- monoclinic hafnium oxide, complex formed by C substituting for O and Mg substituting for Hf, charge -1, spin 1/2, on the O site with 3 Hf at a mean 2.08 Å, about C1 symmetry, nucleus: O with 1 C at 1.39 Å, 1 Mg at 2.12 Å and 2 Hf at 2.22 to 2.72 Å, 1.39 Å from the atom with the most spin: r2SCAN on HSE06 geometries (remark: this charge is never the stable one; in a test radical the isotropic part was over 25% off the all-electron value) isotropic ¹⁷O HFCC -25.8 MHz, ¹⁷O dipolar hyperfine coupling T (A∥ = a<sub>iso</sub> + 2T) -17.0 MHz